Calculated properties

Compound & System & Method & Remark & Result \\
\hline
amorphous HfO2 with 6.7 OH per nm² & reaction C4H11O3Si* + H2O → Si(nBu)(OH)3 + OH* at a full inhibitor layer of butyltrihydroxysilane (bound by Si(nBu)(OH)3 + OH* → SiC4H11O3* + H2O; 4.2 per nm²), 1.19 nm² cell & r2SCAN+rVV10 & one patch of a glass that a learned potential made; the reference surface relaxed to a lower form & d_TS(H–O) of the bond formed in the reaction 1.09 Å; d_TS(O–Hf) of the bond formed in the reaction 2.28 Å; O–H separation at the saddle point for the bond that breaks 1.36 Å; O-Hf interatomic distance at the TS geometry (shorter of two bonds broken in the reaction) 2.21 Å; oxygen–hafnium distance in the transition state for the longer of the two such bonds broken in the reaction 2.52 Å; lower bound on the imaginary frequency of the transition state 164 cm⁻¹ \\
β-Si3N4(0001) with 6.0 OH and 6.0 NH per nm², carrying the product of O-H* + Ru(EtCp)(NC4H4) → O-Ru(EtCp)* + pyrrole & reaction Ru(EtCp)* + H2 → RuH(EtCp)* + H* (with that H on an atom that held the fragment), 1.50 nm² cell & r2SCAN+rVV10 & the slab has a lower form & d_TS(H–O) of the bond formed in the reaction 1.22 Å; d_TS(Ru–H) of the bond formed in the reaction 1.75 Å; H-H distance at the transition state, for a bond that the reaction breaks 1.11 Å; lower bound on the imaginary frequency of the transition state 1110 cm⁻¹; ZPE(TS) − ZPE(separated reactants) 0.08 eV \\
amorphous SiO₂ with 4.1 OH/nm² & reaction O-H* + Cu(hfac)2 → O-Cu(hfac)* + Hhfac (Cu(hfac)2 = bis(hexafluoroacetylacetonato)copper), 2.90 nm² cell & r2SCAN+rVV10 & one patch of a glass that a learned potential made; the slab has a lower form & d_TS(H–O) of the bond formed in the reaction 1.07 Å; d_TS(Cu–O) of the bond formed in the reaction 1.96 Å; O–H separation at the saddle point for the bond that breaks 1.40 Å; Cu-O interatomic distance at the TS geometry (shorter of two bonds broken in the reaction) 1.97 Å; copper–oxygen distance in the transition state for the longer of the two such bonds broken in the reaction 2.62 Å; lower bound on the imaginary frequency of the transition state 167 cm⁻¹ \\
bare copper(111) & reaction C2F3O2* + H2O → CF3COOH + OH* at a full inhibitor layer of CF3COOH (bound by CF3COOH → C2O2F3* + ½ H2; 6.1 per nm²), 1.48 nm² cell & r2SCAN+rVV10 & - & d_TS(H–O) of the bond formed in the reaction 0.98 Å; O–H separation at the saddle point for the bond that breaks 2.01 Å; smallest of the 3 scissile oxygen–copper bond distances at the transition state 2.19 Å; longest oxygen–copper distance in the transition state among the 3 such bonds broken in the reaction 2.73 Å; lower bound on the imaginary frequency of the transition state 269 cm⁻¹; ZPE(TS) − ZPE(separated reactants) 0.08 eV \\